Calculated properties

| crystal | symmetry | functional | remark | mixing energy relative to HfO$_2$ and TiO$_2$ in the P42/nmc structure [meV atom⁻¹] |
|---|---|---|---|---|
| ordered Hf$_{0.5}$Ti$_{0.5}$O$_2$ | No. 88 | SevenNet-0 (machine-learned potential) | doubtful: the cell and its end members may not have kept one structure | -60.17 |
| ordered Hf$_{0.25}$Ti$_{0.75}$O$_2$ | No. 121 | PBE | doubtful: the cell and its end members may not have kept one structure | -10.95 |
| ordered Hf$_{0.75}$Ti$_{0.25}$O$_2$ | No. 121 | PBE | doubtful: it includes the strain energy of another functional's geometry | -33.56 |